Computed values

HSE06 ΔSCF on r2SCAN+rVV10 geometries run on beta-Si3N4 (0001) (clean surface), N atom (in C10H29N5Ta; bonded to 2 C and Ta, and to Si of the surface; N-C 1.50 to 1.51 Å, N-Ta 2.25 Å, N-surface Si 1.84 Å) of reacted Ta(NMe2)5 (split into C8H23N4Ta (on N and Si), H (on N) and C2H6N (on Si)), coverage 0.67 per nm² (remark: its lab check passed, but had no case like this; the surface is metastable, as it has a lower form; other products may be lower) finished: core-level N 1s binding energy (from the vacuum level of the adsorbate-free surface, calibrated to one measured line) = 405.23 eV, core-level N 1s binding-energy shift (relative to the substrate's own line) = 2.57 eV